First-principles data

harmonic transition-state theory on optB88-vdW//rev-vdW-DF2 predicts that the splitting of surface-bound N2H4 into 2 surface-bound NH2 fragments on molybdenum(321) with a pre-existing fluorine coverage of 10.8 atoms per nm² (1.11 nm² cell) (remark: the same calculation in rev-vdW-DF2 missed its lab check on clean surfaces' barriers; the layer rearranges into a higher form than its reference, and a lower one may exist) has a base-10 logarithm of the forward reaction rate constant in s⁻¹ at 200 °C of 6.4, a base-10 logarithm of the forward reaction rate constant in s⁻¹ at 300 °C of 7.6 and a base-10 logarithm of the forward reaction rate constant in s⁻¹ at 400 °C of 8.5.
r2SCAN+rVV10 predicts that the etch step CH3Cl(g) → CH3 (on 1 O) + Cl (on 1 Al) (CH3Cl breaking its C-Cl bond) on bare α-Al2O3(1-102) (1.22 nm² cell) (remark: charges from the smooth valence density) has a Σq_Bader (gas-derived atoms, TS) of -0.19 e and a q_Bader summed over the atoms from the gas (adsorbed product state) of -0.26 e.
rev-vdW-DF2 predicts that an adlayer of IrCp on Ir(100) (supercell area of 1.86 nm²) (remark: a forced packing, past saturation) has a work function Φ at 5.4 nm⁻² of 3.89 eV and a mean Bader charge per adsorbate at 5.4 per nm² of -0.01 e.
r2SCAN on HSE06 geometries gives W on Hf's site next to Zr on Hf's site in monoclinic HfO2 [P21/c] (charge 0, spin 1, about C1 symmetry, nucleus: Hf with 7 O at 2.04 to 2.24 Å, 3.4 Å from the atom with the most spin) (remark: hardly checked against measurements for such a metal; the isotropic part lacks core polarization) an A_iso(¹⁷⁷Hf) of 6.02 MHz and a ¹⁷⁷Hf anisotropic hyperfine parameter b (A∥ = a + 2b) of 0.20 MHz.
r2SCAN on HSE06 geometries predicts that Ga on Ge's site next to N on Ge's site in diamond-cubic Ge [Fd-3m] (at the measured lattice, charge -1, spin 1/2, about C3v symmetry, nucleus: N with 3 Ge at 2.08 Å and 1 Ga at 2.14 Å, part of the defect, 2.08 Å from the atom with the most spin) (remark: the cell is far too small for this state; sensitive to the k-mesh) has a C_Q(¹⁴N) of -1.29 MHz and a N↑ − N↓ in the atom's Voronoi cell of 0.068 electrons.
r2SCAN ΔSCF on r2SCAN+rVV10 geometries predicts that a surface O atom (bonded to H and Si, and to Co of the adsorbate; donating an H bond to O; 0.3 Å below the adsorbate-free surface's top heavy atom) beside the adsorbed product of the step Co(CO)3(NO) → Co(CO)2(NO)* + CO on α-cristobalite SiO2(101) surface with 4.9 single silanol groups per nm² (surface coverage 0.61 nm⁻²) (remark: its lab check passed, but had no case like this; the product may have lower forms) has an O 1s BE (vs. E_vac of the adsorbate-free surface, one-point calibration to experiment) of 539.11 eV, an O 1s core-level shift with respect to the substrate line of 1.14 eV, an initial-state component of the O 1s binding energy shift with respect to the substrate line of 1.04 eV and a final-state (screening) contribution to the O 1s binding energy shift from the substrate line of 0.10 eV.
one-shot HSE06 on r2SCAN+rVV10 orbitals and geometries gives a free-standing (-111) film of 6 cation layers cut from monoclinic (P21/c) Hf0.5Zr0.5O2 (Hf and Zr in alternate planes, 2×1 cell, bare, doped with 2 La for Hf and 1 O vacancy per 88 Å² cell, dopants in the middle layers) (remark: not checked against measurements) a dopant solution energy (source: hexagonal La2O3, sink: monoclinic HfO2) of 1.060 eV per La.
r2SCAN-D4//ωB97X-D3(BJ) predicts that the gas-phase dissociative electron attachment e⁻ + SbMe2(tBu) → SbMe(tBu)⁻ + CH3 (remark: not checked against measurements) has a 0 K thermochemical threshold energy of 1.36 eV.
HSE06 gives the germanium-scandium pair (Ge_Al–Sc_Al) in AlN (lowest-energy configuration for each charge state) (remark: not checked against measurements) a variation in defect formation energy with Fermi level at the top of the valence band, charge state -1, isotropic volume change of -1.5% of 291 meV, a variation in defect formation energy with Fermi level at the top of the valence band, charge state -1, isotropic volume change of +1.5% of -288 meV, a ΔE_form (-2% biaxial strain, (001) plane, q = -1, E_F at VBM) of 640 meV, a ΔE_form (+2% biaxial strain, (001) plane, q = -1, E_F at VBM) of -679 meV, a change in defect formation energy at -1% strain under uniaxial stress along [100] for charge state -1, most favorable orientation, Fermi level at the VBM of 110 meV and a change in defect formation energy at +1% strain under uniaxial stress along [100] for charge state -1, most favorable orientation, Fermi level at the VBM of -137 meV.
LAK with a full core hole on r2SCAN geometries predicts that an O atom (of a hydroxyl; neighbours Ga at 1.87 Å (which has 4 O), Zn at 2.02 Å (4 O); H at 0.970 Å; 0.97 Å from the defect) at interstitial H (charge +1; as a hydroxyl; nearest metals Ga at 2.5 Å, Zn at 2.5 Å, Zn at 2.6 Å, In at 2.8 Å and Ga at 3.0 Å) in a-InGaZnO (In:Ga:Zn = 1:2:1) (broadening = 1 eV, energy calibrated to expt. ZnO peak) (remark: not checked against measurements; a learned potential made the glass) has an O K-edge XAS peak cross-section (1st of 2 peaks) of 1.09 Mb and a σ_peak (O K-edge, 2nd of 2 peaks) of 1.34 Mb.
LAK + Landauer transport predicts that the fcc Rh(111) / Ti-terminated C49 TiSi2(010) junction (bottom-to-top order, 12:6 surface-cell match, maximum strain 1.8%, 14° twist between close-packed rows of successive crystals) (remark: the same calculation in r2SCAN missed its lab check on sharp joins of pure metals; an idealized interface) has a resistance-area product of 7.54 fΩ m², an average electron reflection coefficient, incident from the bottom Rh of 95.6 %, a mean electron reflection probability for incidence from the upper TiSi2 of 54.2 % and a G/A (Landauer) of 0.09924 ×10¹⁵ S/m².
r2SCAN on r2SCAN+rVV10 geometries predicts that the reaction Mg-O + HCl → Mg-Cl + H-O of one molecule with one Mg-O bond in MgSiO3 (amorphous) (at one 1.88 Å Mg–O bond chosen for a low-energy product, with the attacked Mg bonded to 4 O and the leaving O bonded to 1 Si and 2 Mg at 118° and 119° to the bond) (remark: the same calculation in r2SCAN+rVV10 missed its lab check on reaction energies; a learned potential made the glass; other bonds change too; the search is unsure in glasses with a metal; the molecule splits at another bond first; the attacked bond doesn't fully break) has an energy of reaction from the separated gas molecule and glass, negative when energetically favored of -1.41 eV.
r2SCAN with HSE06 band edges predicts that Sb on Al's site in luzonite Ga3AlAs4 [P-43m] (an ordered alloy, in the growth that favours it most, with chemical potentials relative to the elements of 0 eV for Sb and -1.25 eV for Al) (remark: not checked against measurements) has a defect formation energy at the valence band maximum (q = +2) of 0.01 eV, a defect formation energy at the valence band maximum (q = +1) of 0.81 eV, a defect formation energy at the valence band maximum (q = 0) of 2.07 eV, a defect formation energy at the valence band maximum (q = -1) of 3.92 eV, a defect formation energy at the valence band maximum (q = -2) of 5.78 eV and a defect formation energy E^f for a mid-gap Fermi level of 1.65 eV.
RPBE//rev-vdW-DF2 gives the reaction Ta((CH3)3CN)(N(CH3)2)* → Ta(N(CH3)2)* + (CH3)3CN* on Al-terminated Al3Ta(110) precovered with 17.2 Al per nm² (supercell area of 1.4 nm²) (remark: the surface itself rearranges; an adsorbed state may be short-lived; the barrier may be too high, as the path starts above the reactants' lowest state; the saddle has no imaginary mode on a rigid slab; a lower path, on which other bonds change too, may exist) a reverse E_a relative to isolated adsorbed products of 1.14 eV.
PBE0-D3(BJ) on r2SCAN+rVV10 geometries predicts that the reaction Se-Se + HCl → Se-Cl + H-Se of one molecule with one Se-Se bond in GeSe2 (amorphous) (at one typical 2.35 Å bond, attacked Se bonded to 1 Se and 1 Ge, leaving Se bonded to 1 Se and 1 Ge at 96° to the bond) (remark: a learned potential made the glass) has a calculated Γ-point band gap of the cell before the molecule is introduced of 2.59 eV and a calculated supercell band gap at Γ with the unreacted molecule nearby of 2.60 eV.
transition-state theory on PBEsol with r2SCAN+rVV10's prefactor predicts that a single Bi adatom on Al(100) (remark: the same calculation in r2SCAN+rVV10 missed its lab check on barriers) has a per-path rate constant for hopping in the lowest-barrier direction at 25 °C of 78 s⁻¹, a per-path rate constant for hopping in the lowest-barrier direction at 100 °C of 9000 s⁻¹, a per-path rate constant for hopping in the lowest-barrier direction at 250 °C of 2e+06 s⁻¹ and a per-path rate constant for hopping in the lowest-barrier direction at 400 °C of 4e+07 s⁻¹.
HSE06 ΔSCF on r2SCAN+rVV10 geometries gives a surface Zn atom (bonded to 4 O; 1.2 Å below the adsorbate-free surface's top heavy atom; one of 4 alike) beside reacted SiH2Cl2 (split into ClH2Si (on O) and Cl (on Zn)) on hydroxylated wurtzite ZnO(0001) with a bridging OH density of 5.6 × 10¹⁴ cm⁻² (surface coverage 0.92 nm⁻²) (remark: its lab check passed, but had no case like this; the slab has an unscreened polarization field; the slab's own field lowers the top's lines by roughly 0.2 eV against the substrate's; its calibration, in a metal, may not carry over; other products may be lower) a Zn 2p3/2 BE (vs. E_vac of the adsorbate-free surface, one-point calibration to experiment) of 1024.43 eV.
RPBE//rev-vdW-DF2 gives the SiH3Br–ScSi(010) adsorption system (scandium/silicon surface termination, Miller indices in the c < a < b setting) (remark: the same calculation in rev-vdW-DF2 missed its lab check; some starts fell apart, so it may be short-lived) a binding energy to the surface (negative if bound) of -0.94 eV and a formation energy E_f with respect to gaseous SiH4, HBr and H2 of -1.62 eV.
transition-state theory on HSE06-D3(BJ)//r2SCAN+rVV10 with a CCSD(T) cluster correction predicts that the etch step (*N)3Si(NH2) + HCl(g) → (*N)2SiCl(NH2) + *NH (HCl breaking the Si-N back bond) on β-Si3N4(10-10) slab capped with 4.5 NH2/nm² and 4.5 NH/nm² (cell area 1.32 nm²) (remark: r2SCAN+rVV10 missed its lab check on barriers; a higher saddle may lie on the way; the saddle covers only a later part of the step) has a log10 of the rate of passage through the TS in s⁻¹ per free site from the gas-phase reactant at 1 Torr and 600 °C of -4.1.
PBEsol on r2SCAN geometries gives an extra Au atom in amorphous ZrB2 (relaxed from the largest voids, mean over sites) (remark: not checked against measurements; a learned potential made the glass) a solution energy with respect to elemental bulk Au of 0.70 eV.
r2SCAN on r2SCAN+rVV10 geometries gives HfS2:Br (space group P-3m1) with Br substituting 1.04% of S, [Br_S] = 3.1×10²⁰ cm⁻³ (bulk layered host at its undoped r2SCAN+rVV10 lattice constants, regularly spaced neutral dopants, without spin-orbit effects) (remark: not checked against measurements) a doping-induced shift of the lowest level of the split conduction band edge of -0.058 eV, a spectral weight of the lowest level of the split conduction band edge of 24 %, a doping-induced shift of the second-lowest level of the split conduction band edge of -0.014 eV, a spectral weight (split conduction band edge, 2nd-lowest level) of 59 %, a dopant-induced energy shift of the third-lowest level arising from conduction-band-edge splitting of 0.096 eV and a share of spectral weight in the third-lowest sublevel of the split CBM of 16 %.
r2SCAN+rVV10 gives the band of the umbrella of CH3 bonded to O (one mode per cell) at the reacting site before the step OMe* → O* + CH3* (earlier: OMe is adsorbed alone) on Rh(111) (clean) (1.0 nm² surface cell) (remark: not checked against measurements) an IR intensity per cell with the field normal to the surface of 0.1 km/mol.
r2SCAN ΔSCF predicts that the nitrogen-tantalum pair (N_Se–Ta_W) in 2H-WSe2 (2H polytype, at the measured lattice, charge 0, atom: Ta with 1 N at 2.02 Å and 5 Se at 2.58 to 2.62 Å, part of the defect) (remark: such values missed their lab check, which had only other elements; the frozen core may make Ta's shifts 10 to 20% too large) has a Ta 4f XPS chemical shift vs. Ta on the W site (q = -1) of 0.51 eV, an initial-state component of the Ta 4f XPS chemical shift, referenced to tantalum substituting for tungsten in the -1 charge state of 0.52 eV and a core-hole screening contribution to the Ta 4f binding-energy shift with respect to substitutional Ta_W with charge -1 of -0.01 eV.
RPBE//rev-vdW-DF2 predicts that the reaction CH2C(C)CH* → CH2CC* + CH* on Al/Cu-terminated η2-CuAl(001) (axes b < c < a) (remark: not checked against measurements) has a reaction energy E_rxn, non-interacting separate adsorbates of -0.12 eV.